Zr5Si2C3 (space group R-3m) / optB86b-vdW (remark: doubtful: it includes the strain energy of another functional's geometry) / E_f: -0.89 eV/atom
Na2InGaSe4 (space group Amm2) / HSE / ρ: 3.951 g/cm^3 / mean distance to the closest neighbouring atom: 2.563 Å / cell parameter a: 4.060 Å / b-axis lattice constant: 8.134 Å / cell length c: 13.91 Å / average distance from the Se site to its first coordination shell: 2.652 Å
TaMoAsP (space group Imm2), +0.75% uniaxial strain along [100] / r²SCAN / mean atomic volume: 16.0 Å^3/atom
C2H6Hg2O6S2 (space group C2/c), at 4.5 GPa / rVV10 (remark: doubtful) / reciprocal of the direction-averaged inverse hole effective mass: 1.657 m_0
ScNbMnFe (space group P4/nmm) / GGA-PBEsol / mean atomic volume: 14.3 Å^3/atom
Zr2TiGe2 (space group P4/mbm) / GGA-PBEsol / E_f: -0.85 eV/atom
Zn2BeCd3Se6 (space group P3m1) / PET-MAD-S 1.6 (machine-learned potential) / VRH shear modulus G: 21.03 GPa / Young's modulus (Voigt–Reuss–Hill average): 55.86 GPa / second-order elastic constant C11: 81.39 GPa / second-order elastic constant C12: 37.83 GPa / second-order elastic constant C13: 35.09 GPa / second-order elastic constant C33: 112.5 GPa
MgCdSn2Sb4 (space group I-4), constrained to the MgZnSn2Sb4 lattice / r²SCAN / mean distance to the closest neighbouring atom: 2.775 Å / average Cd-site bond length (4 nearest neighbors): 2.777 Å